| crystal | symmetry | system | theory | result |
|---|---|---|---|---|
| SnPtGe | F4̄3m | - | MS0 | electronic DOS in a window of about ±0.2 eV centered on the Fermi energy 0.352 states/eV per atom; ⟨vF⟩ 8.475 10⁵ m/s |
| RbNaIn₂Si₂ | P4mm | - | DFT-HSE06 | electronic DOS in a window of about ±0.2 eV centered on the Fermi energy 0.126 states/eV per atom |
| CrB-type WB | - | +1% uniaxial strain along [001], other dimensions held | DFT-HSE06 | electronic DOS in a window of about ±0.2 eV centered on the Fermi energy 0.319 states/eV per atom; ⟨vF⟩ 7.684 10⁵ m/s |
| AgPdP | F-43m | - | vdW-DF-cx | electronic DOS in a window of about ±0.2 eV centered on the Fermi energy 0.529 states/eV per atom; ⟨vF⟩ 7.440 10⁵ m/s |